Computed values

We ran r2SCAN on HSE06 geometries on interstitial Al in wurtzite AlN (P63mc) (charge +2, spin 1/2, about C3v symmetry, nucleus: Al with 3 N at 1.83 Å and 6 Al at 2.41 Å, part of the defect and with the most spin) (remark: this charge is never the stable one) and found that its quadrupole coupling constant CQ(²⁷Al) is -6.61 MHz and its atomic spin population (Voronoi partitioning) is 0.381 electrons.